the gas-phase reaction ZrCl3(acac) → ZrCl2(acac) + Cl, acac: acetylacetonato / ωB97M(2)//PBE0-D3(BJ) (remark: not checked against measurements) / ΔH_diss(298 K) of the bond: 414.5 kJ mol⁻¹
gas-phase reaction TaI → Ta + I / CCSD(T)//PBE0-D3(BJ) (remark: spin-orbit coupling is treated only roughly; a ground state's spin is unsure) / ΔH_diss(298 K) of the bond: 251.4 kJ mol⁻¹